Simulation summary

orthorhombic BaSrLaAlO5 (Ima2) | HSE | formation energy -3.1 eV per atom
monoclinic Sr3HgIn8I32 (C2/m) | optB86b-vdW | volume 44 Å³ per atom
Zr3CN2 (I4/mmm) | r²SCAN | bulk modulus 252 GPa
hexagonal Ba3Sr3Bi2N2 (P6_3/mmc) | r²SCAN+rVV10 | calculated least direct gap 0.98 eV
orthorhombic Ta8SbSe (Pmm2) | r²SCAN | magnetic moment 0.0 μB per atom
(010) monoclinic LiCuSiS3 surface (Cc) | HSE06, as a correction to r²SCAN+rVV10 (remark: a learned potential puts a cut that couldn't be used 0.12 J/m² lower) | ionisation energy by HSE06 6.00 eV | electron affinity by HSE06 2.94 eV
(21-30) hexagonal Lu2ReSi3 surface (P6_3/mmc) | r²SCAN | work function 3.5 eV
cubic CsVN2 (Fd-3m) | r²SCAN+rVV10 | volume 18 Å³ per atom
orthorhombic Ti2GeO6 (Pnnm) | HSE | calculated band gap 3.3 eV
hexagonal Ti2VC3 (P6_3/mmc) | GGA-PBEsol | shear modulus 160 GPa | Young's modulus 404 GPa
NiCoSn2O6 (R-3) | r²SCAN+U | overpotential of oxygen evolution 1.09 V | free energy of the step from OH to O 2.32 eV | free energy of adsorbed OH 1.11 eV
GeSi2O6 (P32), (20-21) surface | r²SCAN (remark: may be polar) | surface energy 1.7 J/m²
orthorhombic KNaBaCu4O8 (Amm2) | r²SCAN+U | volume 15 Å³ per atom
monoclinic ZnH(OH) (P2_1) | r²SCAN+rVV10 | formation energy -0.8 eV per atom
orthorhombic HfTaN3 (Ibca) | HSE | calculated least direct gap 1.68 eV
HfZrCo2Al8Sb4 (I4/mmm) | r²SCAN | volume 20 Å³ per atom
(001) triclinic Y6Hf12Ga4N9 surface (P-1) | r²SCAN | surface energy 1.7 J/m²
tetragonal Ba6In2O8(O2) (I4/m) | r²SCAN, without spin-orbit coupling, over all directions | electron effective mass 0.56 electron masses
Zn5OF4 (I41/amd) | HSE | calculated band gap 1.6 eV
Bi4Se5S (C2/m) | HSEsol (remark: without spin-orbit coupling) | calculated band gap 0.5 eV
triclinic MnSn2O5 (P-1) | HSE | calculated band gap 1.8 eV
rhombohedral Li2Mg2O3 (R-3m) | r²SCAN | hole self-trapping energy 0.48 eV | depth of the self-trapped hole's level 1.60 eV
monoclinic Hf2CuBeAl2 (C2/m) | r²SCAN (remark: the magnetic order is undecided) | magnetic moment 0.2 μB per atom
trigonal Ni5MnO6 (P-3m1) | r²SCAN+U | formation energy -1.4 eV per atom